First-principles data

## 4H-SiC, doped with 10^20.15 cm⁻³ Al, grown at 2200 °C with anion share 1
Our DFT code (r²SCAN) results
common logarithm of the number of holes per cubic centimeter: 19.66
acceptor ionization energy EA: 0.160 eV
chemical-potential supersaturation: -0.535 eV

## ZnTe co-doped with 10^19.87 cm⁻³ As and 10^18.7 cm⁻³ In and grown at 1000 °C with an anion share of 0.34
Our DFT code (r²SCAN) results
common logarithm of the number of holes per cubic centimeter: 19.84
log10 of the compensating charge density in e/cm³: 17.88
log10 of the solubility limit in cm⁻³: 20.39
chemical-potential supersaturation: -0.311 eV

## tantalum-doped WS₂ containing 20 mol% MoS₂, with a dopant concentration of 10^20.55 cm⁻³, grown at 1025 °C and anion share 0.7
VASP (PBEsol) results
common logarithm of the number of holes per cubic centimeter: 20.55
chemical-potential supersaturation: -0.305 eV

## GaSe, doped with 10^18 cm⁻³ P, grown at 900 °C with anion share 0.75
VASP (PBEsol) results
common logarithm of the number of holes per cubic centimeter: 17.39
acceptor ionization energy EA: 0.102 eV
log10 of the compensating charge density in e/cm³: 17.49
chemical-potential supersaturation: -0.121 eV

## arsenic-doped WSe₂ with a dopant concentration of 10^17.1 cm⁻³, annealed at 425 °C after growth at 1100 °C, an anion share of 0.3 and a hydrogen partial pressure of 10^−3.5 bar
VASP (PBEsol) results
common logarithm of the number of holes per cubic centimeter: 17.02
acceptor ionization energy EA: 0.0789 eV
log10 of the solubility limit in cm⁻³: 19.92
chemical-potential supersaturation: -0.926 eV

## GaAs, doped with 10^19.8 cm⁻³ Mg, grown at 800 °C with anion share 0.55
VASP (PBEsol with hybrid band edges) results
common logarithm of the number of holes per cubic centimeter: 19.16
acceptor ionization energy EA: 0.0203 eV
chemical-potential supersaturation: 0.283 eV

## GaP–GaAs alloy (20% GaAs) doped with Hg to 10^19.2 cm⁻³, grown at 725 °C, anion share 0.47 and a hydrogen partial pressure of 10^−1.5 bar, with a post-growth anneal at 375 °C
Our DFT code (r²SCAN) results
common logarithm of the number of holes per cubic centimeter: 18.80
log10 of the compensating charge density in e/cm³: 13.97
chemical-potential supersaturation: 0.812 eV

## 900 °C-grown Ge with 10^18/cm³ Ga doping
VASP (PBEsol) results
common logarithm of the number of holes per cubic centimeter: 18.82
chemical-potential supersaturation: -1.29 eV

## crystal of InSe grown under hydrogen at 10^0 bar, anion share 0.8 and a temperature of 600 °C, with zinc doping of 10^20 per cm³
VASP (PBEsol with hybrid band edges) results
common logarithm of the number of holes per cubic centimeter: 15.85

## ZnTe containing 10^17.55 Cu atoms/cm³, grown at 800 °C and anion richness 0.85 (0 = anion-poor, 1 = anion-rich)
HSE (33% exact exchange) defect energies in mass action results
common logarithm of the number of holes per cubic centimeter: 17.35
log10 of the compensating charge density in e/cm³: 12.04
log10 of the solubility limit in cm⁻³: 20.74
chemical-potential supersaturation: -1.05 eV

## CdTe, doped with 10^17.2 cm⁻³ P, grown at 1000 °C with anion share 0.25 and 10^0 bar of hydrogen
Our DFT code (r²SCAN) results
common logarithm of the number of holes per cubic centimeter: 17.83
acceptor ionization energy EA: 0.0498 eV
chemical-potential supersaturation: -1.10 eV

## WSe₂ containing 10^20.52 Nb atoms/cm³, grown at 1100 °C and anion richness 0.8 (0 = anion-poor, 1 = anion-rich)
VASP (PBEsol with hybrid band edges) results
common logarithm of the number of holes per cubic centimeter: 20.52
acceptor ionization energy EA: 0.139 eV
chemical-potential supersaturation: -0.166 eV

## BP, doped with 10^19.55 cm⁻³ Be, grown at 1100 °C with anion share 0.2
HSE (25% exact exchange, 33% in cubic BN) defect energies in mass action results
common logarithm of the number of holes per cubic centimeter: 19.55
chemical-potential supersaturation: 0.281 eV

## ZnTe–MgTe alloy (3% MgTe) doped with P to 10^18.3 cm⁻³, grown at 1000 °C, anion share 0.55 and a hydrogen partial pressure of 10^0 bar, with a post-growth anneal at 450 °C
VASP (PBEsol with hybrid band edges) results
common logarithm of the number of holes per cubic centimeter: 18.08
log10 of the compensating charge density in e/cm³: 15.23
log10 of the solubility limit in cm⁻³: 19.07
chemical-potential supersaturation: -0.400 eV

## BAs containing 10^19 Be atoms/cm³, grown at 900 °C and anion richness 1 (0 = anion-poor, 1 = anion-rich)
VASP (PBEsol) results
common logarithm of the number of holes per cubic centimeter: 19.00
acceptor ionization energy EA: 0.0454 eV
chemical-potential supersaturation: -0.384 eV

## diamond (C), doped with 10^19.7 cm⁻³ B and 10^18.5 cm⁻³ N, grown at 1300 °C
VASP (PBEsol with hybrid band edges) results
common logarithm of the number of holes per cubic centimeter: 17.60
log10 of the solubility limit in cm⁻³: 14.80
chemical-potential supersaturation: 0.578 eV

## WS₂–MoS₂ alloy (5% MoS₂) doped with Ta to 10^20.6 cm⁻³, grown at 1100 °C, anion share 0.7 and a hydrogen partial pressure of 10^−4 bar, with a post-growth anneal at 675 °C
VASP (PBEsol) results
remark: hydrogen from H2 or its compound with the anion, whichever gives it the lower chemical potential
common logarithm of the number of holes per cubic centimeter: 20.60
acceptor ionization energy EA: 0.109 eV
chemical-potential supersaturation: -0.305 eV

## 4H-SiC sample with 10^18.7 gallium impurity atoms per cubic centimeter, grown at an anion share of 1 and a temperature of 2000 °C
Our DFT code (r²SCAN) results
common logarithm of the number of holes per cubic centimeter: 17.81
log10 of the compensating charge density in e/cm³: 13.13
chemical-potential supersaturation: -0.856 eV

## WS2, doped with 10^20.5 cm⁻³ Nb, grown at 1100 °C with anion share 0.85 and 10^−3.5 bar of hydrogen, annealed at 425 °C
HSE06 defect energies with mass action results
remark: hydrogen from H2 or its compound with the anion, whichever gives it the lower chemical potential
common logarithm of the number of holes per cubic centimeter: 20.50
chemical-potential supersaturation: -0.133 eV

## Ge, doped with 10^20.47 cm⁻³ Ga and 10^20.7 cm⁻³ Sn, grown at 900 °C with 10^0 bar of hydrogen, annealed at 725 °C
VASP (PBEsol with hybrid band edges) results
common logarithm of the number of holes per cubic centimeter: 20.47
log10 of the solubility limit in cm⁻³: 20.67

## gallium-doped Si–45% Ge alloy grown at 600 °C with a dopant concentration of 10^20 cm⁻³
Our DFT code (r²SCAN) results
common logarithm of the number of holes per cubic centimeter: 20.00
log10 of the solubility limit in cm⁻³: 20.27
chemical-potential supersaturation: -0.118 eV

## Si with 10% Ge, doped with 10^18.5 cm⁻³ B, grown at 900 °C
VASP (PBEsol with hybrid band edges) results
common logarithm of the number of holes per cubic centimeter: 18.50
acceptor ionization energy EA: 0.0254 eV
chemical-potential supersaturation: -0.315 eV

## zinc-doped GaAs with a dopant concentration of 10^18 cm⁻³, annealed at 350 °C after growth at 1000 °C, an anion share of 0 and a hydrogen partial pressure of 10^−3.5 bar
Our DFT code (r²SCAN) results
common logarithm of the number of holes per cubic centimeter: 18.17
acceptor ionization energy EA: 0.0222 eV
chemical-potential supersaturation: -0.908 eV

## CuGaSe₂ doped to 10^19 cm⁻³ with lithium and grown in a hydrogen ambient (10^0 bar, 350 °C, anion share 1, copper share 1)
VASP (PBEsol with hybrid band edges) results
common logarithm of the number of holes per cubic centimeter: 16.41
log10 of the compensating charge density in e/cm³: 18.75
chemical-potential supersaturation: -0.329 eV

## GaAs–AlAs alloy (25% AlAs) doped with Be to 10^18.35 cm⁻³, grown at 400 °C, anion share 0.5 and a hydrogen partial pressure of 10^−1 bar, with a post-growth anneal at 400 °C
VASP (PBEsol with hybrid band edges) results
common logarithm of the number of holes per cubic centimeter: 18.22
acceptor ionization energy EA: 0.0324 eV
log10 of the compensating charge density in e/cm³: 16.02
chemical-potential supersaturation: 0.0137 eV

## GaSb, doped with 10^18.5 cm⁻³ Zn, grown at 700 °C with anion share 0.85
VASP (PBEsol) results
common logarithm of the number of holes per cubic centimeter: 19.30
acceptor ionization energy EA: 0.0105 eV
chemical-potential supersaturation: -0.976 eV

## gallium-doped Si–8% Ge alloy grown at 800 °C with a dopant concentration of 10^20.7 cm⁻³
VASP (PBEsol with hybrid band edges) results
common logarithm of the number of holes per cubic centimeter: 20.53
acceptor ionization energy EA: 0.0403 eV
chemical-potential supersaturation: 0.570 eV

## 800 °C-grown Si with 10^20.1/cm³ Ga doping
VASP (PBEsol) results
common logarithm of the number of holes per cubic centimeter: 20.10
log10 of the compensating charge density in e/cm³: 13.54

## InAs–GaAs alloy (47% GaAs) doped with Zn to 10^19.3 cm⁻³, grown at 800 °C, anion share 0.9 and a hydrogen partial pressure of 10^−1 bar, with a post-growth anneal at 400 °C
VASP (PBEsol with hybrid band edges) results
common logarithm of the number of holes per cubic centimeter: 19.28
acceptor ionization energy EA: 0.0190 eV
chemical-potential supersaturation: -0.273 eV

## gallium-doped Si–35% Ge alloy grown at 500 °C with a dopant concentration of 10^20 cm⁻³
HSE (25% exact exchange in Si, 33% in Ge) defect energies with mass action results
common logarithm of the number of holes per cubic centimeter: 20.00
log10 of the compensating charge density in e/cm³: 12.38
chemical-potential supersaturation: 0.315 eV

## AlSb containing 10^19.95 Zn atoms/cm³, grown at 900 °C and anion richness 0.6 (0 = anion-poor, 1 = anion-rich)
Our DFT code (r²SCAN) results
common logarithm of the number of holes per cubic centimeter: 19.95
acceptor ionization energy EA: 0.0334 eV
chemical-potential supersaturation: -0.378 eV

## SnS, doped with 10^18.85 cm⁻³ Na, grown at 300 °C with anion share 1 and 10^−2.5 bar of hydrogen, annealed at 275 °C
VASP (PBEsol with hybrid band edges) results
remark: hydrogen from H2 or its compound with the anion, whichever gives it the lower chemical potential
common logarithm of the number of holes per cubic centimeter: 18.86
log10 of the solubility limit in cm⁻³: 19.70
chemical-potential supersaturation: -0.212 eV